Formula; Case; Method; Remark; log10(net TOF / s⁻¹) at 150 °C, without competing reactions; log10(net TOF / s⁻¹) at 250 °C, without competing reactions; log10(net TOF / s⁻¹) at 350 °C, without competing reactions
amorphous SiO2 with 4.1 OH per nm²; "reaction O-H* + Hf(MeCp)2Me(OMe) → O-Hf(MeCp)2Me* + MeOH (Hf(MeCp)2Me(OMe) = methoxo(methyl)bis(methylcyclopentadienyl)hafnium) at a full inhibitor layer of (dimethylamino)trimethylsilane (bound by SiMe3(NMe2) + H* → SiC3H9* + C2H7N; 2.8 per nm²), less one molecule per cell,, 1.45 nm² cell, gas at 10 Pa"; transition-state theory on r²SCAN+rVV10; "not checked against measurements; an unconfirmed saddle; one patch of a glass that a learned potential made; the separated products may be too high; the slab has a lower form; with estimated vibrations"; -3.6; -3.0; -2.7